Computed values

crystal, space group, case, functional, result
CaPd4P2, P42/mnm, "La substituting for Ca, 1 in 4", AM05, density of states within about 0.4 eV of the Fermi level 0.537 states/eV per atom
Hf3ZrS7Te, P3m1, "point defect Se_S (site 4 of 7), 1-in-28 replacement", optB88-vdW, density of states within about 0.4 eV of the Fermi level 0.170 states/eV per atom
CoNi3Cu2, P-3m1, -, HSE12s, density of states within about 0.4 eV of the Fermi level 0.227 states/eV per atom; spin polarisation near the Fermi level -9.59 %; largest spin moment on one atom 2.118 μB
Ti2Sn2SSe7, P1, "neutral Se vacancy (site 4 of 5), 36-atom cell", DFT-LDA, density of states within about 0.4 eV of the Fermi level 0.356 states/eV per atom
AuCuIn, I4mm, "point defect Sn_In, 20% Sn-doped", DFT (r2SCAN), density of states within about 0.4 eV of the Fermi level 0.290 states/eV per atom
Hf14ReTe10, I4/m, -, TM, density of states within about 0.4 eV of the Fermi level 0.445 states/eV per atom
HgGeTe, P3m1, "point defect Ga_Hg, 11.1% Ga-doped", rVV10, density of states within about 0.4 eV of the Fermi level 0.225 states/eV per atom
Hf2Ir, Fd-3m, "point defect Nb_Hf (6-fold site), 1-in-16 replacement", DFT (r2SCAN), density of states within about 0.4 eV of the Fermi level 0.797 states/eV per atom
Ba2Ag4SnGe3, P-4m2, -, HSE12s, density of states within about 0.4 eV of the Fermi level 0.448 states/eV per atom
TiRh2Sn, Immm, -, optB88-vdW, density of states within about 0.4 eV of the Fermi level 0.650 states/eV per atom
MgPtAu6, C2/m, -, GAM, density of states within about 0.4 eV of the Fermi level 0.341 states/eV per atom
PbSnS2, P3m1, "point defect V_S[0] (next to 3 Pb), 36-atom host supercell", r²SCAN+rVV10, density of states within about 0.4 eV of the Fermi level 0.106 states/eV per atom
Hf10PtSb5, C2, "neutral Sb-on-Hf antisite (15-fold site), 32-atom cell", DFT (PBEsol), density of states within about 0.4 eV of the Fermi level 0.652 states/eV per atom
antiperovskite Sc3InN, Pm-3m, "Sr substituting for In, 1 in 8", SG4, density of states within about 0.4 eV of the Fermi level 0.696 states/eV per atom
Ga2B3N3As2, Cm, "point defect Ge_As (3-fold site), 25% Ge-doped", WC, density of states within about 0.4 eV of the Fermi level 0.049 states/eV per atom
IrRhZnAl, F-43m, "point defect Ag_Rh, 1-in-8 replacement", DFT-LDA, density of states within about 0.4 eV of the Fermi level 0.270 states/eV per atom